Computed values

When CaRhSi (space group P4/nmm) is calculated with LDA, the density of states within about 0.2 eV of the Fermi level is 0.456 states/eV per atom.
We ran HSE06 on HfIrCu (space group Cmcm) (biaxial ε∥ = -0.8%, (010) plane) and found that its density of states within about 0.2 eV of the Fermi level is 0.457 states/eV per atom, its energy relative to the unstrained cell is 1.787 meV/atom and its mean in-plane stress, positive in tension is -2.256 GPa.
When Al2Cu (space group I4_1/amd) is calculated with LDA, the density of states within about 0.2 eV of the Fermi level is 0.332 states/eV per atom.
When Ga3In2Bi5 (space group I-4m2) (biaxial ε∥ = +1.6%, (100) plane) is calculated with r2SCAN+SOC, the density of states within about 0.2 eV of the Fermi level is 0.124 states/eV per atom.
We ran r2SCAN on SnCd4Se2Te3 (space group Cm) (using the SnGe4Se2Te3 cell parameters) and found that its density of states within about 0.2 eV of the Fermi level is 0.131 states/eV per atom.
We ran r2SCAN on Nb3IrPt2 (space group P4/mmm) and found that its density of states within about 0.2 eV of the Fermi level is 0.632 states/eV per atom.
We ran LDA on fluorite-type PtSn2 (space group Fm-3m) and found that its density of states within about 0.2 eV of the Fermi level is 0.359 states/eV per atom and its mean Fermi velocity is 8.797 10⁵ m/s.
When FePt3B2 (space group Fmm2) (on the lattice of FeNi3B2) is calculated with optB88-vdW, the density of states within about 0.2 eV of the Fermi level is 0.510 states/eV per atom, the spin polarisation near the Fermi level is 5.21 % and the largest spin moment on one atom is 0.718 μB.
We ran optB86b-vdW on Ca2RuZnO6 (space group I4/m) (using the Sr2RuZnO6 cell parameters) and found that its density of states within about 0.2 eV of the Fermi level is 0.419 states/eV per atom, its spin polarisation near the Fermi level is 95.96 % and its largest spin moment on one atom is 1.282 μB.
We ran LDA on Sc3N2 (space group R-3m) and found that its density of states within about 0.2 eV of the Fermi level is 0.619 states/eV per atom.
We ran r2SCAN on MgZrCu4 (space group F-43m) and found that its density of states within about 0.2 eV of the Fermi level is 0.405 states/eV per atom, its Drude plasma energy (mean over directions) is 2.948 eV and its resistivity times mean free path, ρλ (mean over directions) is 23.21 10⁻¹⁶ Ω m².
We ran r2SCAN on W4Nb3Mo (space group Cm) (biaxial ε∥ = +0.75%, (001) plane) and found that its density of states within about 0.2 eV of the Fermi level is 0.474 states/eV per atom, its energy relative to the unstrained cell is 2.266 meV/atom and its mean in-plane stress, positive in tension is 2.886 GPa.
We ran HSE06 on NiAuPb2 (space group P-3m1) (-3.6% biaxial strain in (10-10), no Poisson relaxation) and found that its density of states within about 0.2 eV of the Fermi level is 0.397 states/eV per atom, its mean Fermi velocity is 9.739 10⁵ m/s, its energy relative to the unstrained cell is 33.15 meV/atom and its mean in-plane stress, positive in tension is -7.791 GPa.
We ran mBEEF on Nb3Au2 (space group I4/mmm) (biaxial ε∥ = -1.2%, (001) plane) and found that its density of states within about 0.2 eV of the Fermi level is 0.661 states/eV per atom, its energy relative to the unstrained cell is 4.954 meV/atom and its mean in-plane stress, positive in tension is -3.571 GPa.
When MgZnAl (space group Imma) is calculated with HISS, the density of states within about 0.2 eV of the Fermi level is 0.308 states/eV per atom.
When Mg2Pd3Sn (space group P-3m1) is calculated with LDA (VWN), the density of states within about 0.2 eV of the Fermi level is 0.353 states/eV per atom.
When Mg3GaN (space group Pm-3m) is calculated with HSE06, the density of states within about 0.2 eV of the Fermi level is 0.256 states/eV per atom.
When T′-La2CuO4 (space group I4/mmm) is calculated with r2SCAN+rVV10, the density of states within about 0.2 eV of the Fermi level is 0.106 states/eV per atom.
When Al3Sn (space group Pm-3m) is calculated with vdW-DF2, the density of states within about 0.2 eV of the Fermi level is 0.449 states/eV per atom.
We ran GW (G0W0 from PBE) on NiAl2 (space group Fm-3m) and found that its density of states within about 0.2 eV of the Fermi level is 0.498 states/eV per atom and its mean Fermi velocity is 7.592 10⁵ m/s.
We ran r2SCAN+rVV10 on RuOI2 (space group Immm) and found that its density of states within about 0.2 eV of the Fermi level is 0.455 states/eV per atom and its mean Fermi velocity is 5.365 10⁵ m/s.
We ran HISS on Pt4Cu (space group I4/m) and found that its density of states within about 0.2 eV of the Fermi level is 0.505 states/eV per atom, its shear modulus (Hill average) is 72.57 GPa, its Young's modulus (Hill average) is 198.2 GPa, its elastic constant C11 is 313.3 GPa, its elastic constant C12 is 186.2 GPa and its elastic constant C13 is 224.7 GPa.
We ran OFR2 on Sc2Y (space group I4/mmm) and found that its density of states within about 0.2 eV of the Fermi level is 1.903 states/eV per atom and its mean Fermi velocity is 2.290 10⁵ m/s.
We ran PBEsol+SOC on MgScCu2 (space group P4/mmm) and found that its density of states within about 0.2 eV of the Fermi level is 0.569 states/eV per atom.